r²SCAN gives triclinic Cd2SnGePSb3 (P1) (remark: doubtful: the gap is so narrow that the bands may be crossed or inverted) a theoretical energy band gap of 0.02 eV. GGA-PBEsol gives In substituting for Si in Mo6GaSi (Pm-3) (1 in 4) a substitution energy E_sub of 2.14 eV. r²SCAN gives a neutral missing Al atom (V_{Al}) (13-fold site) in tetragonal TiNi2Al5 (I4/mmm) (supercell size: 32 atoms) an average nearest-neighbor outward relaxation at the defect site of -0.019 Å and a maximum host-atom displacement of 0.059 Å. BLYP predicts that a (010)-oriented orthorhombic Cs2PdAuO4 surface (Amm2) (10.4 Å thick film) has a workfunction of 3.14 eV. MACE-MPA-0 (machine-learned potential) gives a (100)-oriented orthorhombic CdHg2S3 surface (Imm2) (8.3 Å thick film) a surface energy per unit area of 0.20 J/m². AM05 predicts that a neutral Mg vacancy in BaMg2P2 (I4/mmm) (45-atom cell, from the pure elements) (remark: doubtful: it includes the strain energy of another functional's geometry) has an E_f of 3.03 eV. HSE06 predicts that substitutional P on the N site (P_{N}) (next to 2 Ga and 2 In) in orthorhombic ordered In0.2Ga0.8N (Imm2) (sublattice concentration 1/15) has a lattice parameter along the a axis of 3.273 Å, a b of 16.63 Å, a unit-cell edge length c of 4.622 Å, an average nearest-neighbor distance at the 4-coordinate dopant site of 2.309 Å and a relative change in volume per atom of 3.905 %. r²SCAN gives substitutional Co on the Cu site (Co_{Cu}) in cubic ScAgCuIn (F-43m) (sublattice concentration 1/8) a density of states N(E) averaged over approximately EF ± 0.4 eV of 0.374 states/eV per atom, a spin polarization near the Fermi level of -1.02 % and a max. atomic spin moment ms of 1.798 μB. LDA gives a (100)-oriented tetragonal NpAsS surface (P4/nmm) (3.8 Å thick film) a workfunction of 4.49 eV. LDA gives the (110) surface of Rb4KI5 (I4/mmm) (14.5 Å film) (remark: doubtful: it includes the strain energy of another functional's geometry) a surface energy per unit area of 0.13 J/m². OFR2 predicts that substitutional Cs on the Ba site (Cs_{Ba}) in cubic Ba4SrB3N6 (Im-3m) (sublattice concentration 1/8) has a density of states N(E) averaged over approximately EF ± 0.4 eV of 0.405 states/eV per atom. r2SCAN+SOC predicts that substitutional Cu on the Pd site (Cu_{Pd}) in monoclinic MgRh2PdB (P2/m) (sublattice concentration 1/6) (remark: doubtful: it includes the strain energy of another functional's geometry) has a substitution energy E_sub of 0.27 eV. rVV10 predicts that monoclinic TiS2I2 (C2/m) has a volume of 29.1 Å^3/atom. PET-OMat-S (machine-learned potential) gives Sc3Ru2Cu (P4/mmm) a lowest zone-center optical phonon frequency (negative if imaginary) of 87.57 1/cm. SevenNet-l3i5 (machine-learned potential) predicts that triclinic LaScPt2O8 (P-1) (remark: doubtful: it relaxed to a cell whose proportions differ from the given one's by over 8%) has a compression modulus of 77 GPa. optPBE-vdW predicts that Ba2CuZnO4 (P4/mmm) has a density of states N(E) averaged over approximately EF ± 0.4 eV of 0.096 states/eV per atom. MACE-MPA-0 (machine-learned potential) gives tetragonal ordered RuGe0.5Sn0.5 (P4/mmm) a Hill-averaged shear modulus GH of 66.53 GPa, an E_VRH of 179.7 GPa, a second-order elastic constant C11 of 323.8 GPa, a second-order elastic constant C12 of 131.1 GPa, a second-order elastic constant C13 of 151.8 GPa and a second-order elastic constant C33 of 288.8 GPa. vdW-DF3-opt1 gives Li substituting for Zn (next to 2 Au, 6 Mg and 2 Zn) in Mg3Au2Zn4 (C2/m) (1 in 16) (remark: doubtful: it includes the strain energy of another functional's geometry) a substitution energy E_sub of -0.18 eV. r²SCAN predicts that a (010)-oriented monoclinic Ru2Co3Ni2 surface (Cm) (3.6 Å thick film) has a net magnetization of 1.68 μB/atom. r²SCAN predicts that substitutional P on the Ge site (P_{Ge}) (next to 4 Ge) in rhombohedral ordered Sn0.25Ge0.75 (R3m) (P doping level: 16.7%) has a density of states N(E) averaged over approximately EF ± 0.4 eV of 0.164 states/eV per atom. r2SCAN+D3(BJ)+SOC predicts that the (110) surface of SrCaAuAl (Amm2) (6.2 Å film) (remark: doubtful: it includes the strain energy of another functional's geometry) has a surface energy per unit area of 0.78 J/m². r²SCAN gives a neutral missing In atom (V_{In}) (site 4 of 4) in orthorhombic In7P3As4 (Imm2) (supercell size: 28 atoms) an average nearest-neighbor outward relaxation at the defect site of -0.248 Å and a maximum host-atom displacement of 0.392 Å. HSE06 gives B3 MgSe a lattice parameter along the a axis of 5.954 Å, a calculated density of 3.251 g/cm3, a mean NN distance of 2.578 Å and an average distance from Mg to its 4 nearest neighbors of 2.578 Å. In the lab, MgSe (rock salt, Fm-3m) shows a density of 4.21 g/cm³. r²SCAN predicts that tetragonal ZrTi4Co (P4/mmm) has a density of states N(E) averaged over approximately EF ± 0.2 eV of 0.946 states/eV per atom, a spin polarization near the Fermi level of -3.29 % and a max. atomic spin moment ms of 1.192 μB.